Computed values

## Sc2IrAgAl4 (Amm2), -1.5% (010) biaxial strain, out-of-plane dimension fixed
MACE-MPA-0 (machine-learned potential) results
strain energy per atom: 6.035 meV per atom
mean in-plane stress σ$_∥$ (positive = tensile): -3.789 GPa

## Pd-Au-Sn compound Pd$_{12}$AuSn$_3$ (P4/mmm, tetragonal), [001] axis strained by +2%, remaining dimensions unchanged
PET-OMat-S (machine-learned potential) results
strain energy per atom: 3.629 meV per atom
σ (uniaxial, tension positive): 3.483 GPa

## Zr-Mn-Pt compound ZrMnPt$_2$ (Pmmm, orthorhombic), -1% biaxial strain parallel to (001)
PET-OMat-S (machine-learned potential) results
remark: not the ground state
strain energy per atom: 1.728 meV per atom
mean in-plane stress σ$_∥$ (positive = tensile): -1.705 GPa

## Hf-Pd compound HfPd (P4/nmm, tetragonal), -1.5% biaxial strain parallel to (110)
PET-OMat-S (machine-learned potential) results
strain energy per atom: 6.653 meV per atom
mean in-plane stress σ$_∥$ (positive = tensile): -3.976 GPa

## davemaoite (CaSiO$_3$) (Pm$\bar{3}$m, cubic), -2.25% biaxial strain parallel to (001)
r2SCAN meta-GGA results
strain energy per atom: 13.36 meV per atom
mean in-plane stress σ$_∥$ (positive = tensile): -10.41 GPa

## CdHg3Te4 (Pmn21), -2.25% biaxial strain in the (001) plane
DFT (PBEsol) results
strain energy per atom: 8.583 meV per atom
mean in-plane stress σ$_∥$ (positive = tensile): -1.752 GPa

## chromium selenide Cr$_3$Se$_4$ (P$\bar{1}$, triclinic), -1.5% biaxial strain parallel to (001)
PET-OMat-S (machine-learned potential) results
remark: doubtful
strain energy per atom: 3.104 meV per atom
mean in-plane stress σ$_∥$ (positive = tensile): -1.657 GPa

## tin telluride SnTe$_2$ (Pa$\bar{3}$, cubic), +1.5% biaxial strain parallel to (111)
r2SCAN meta-GGA results
strain energy per atom: 1.056 meV per atom
mean in-plane stress σ$_∥$ (positive = tensile): 0.308 GPa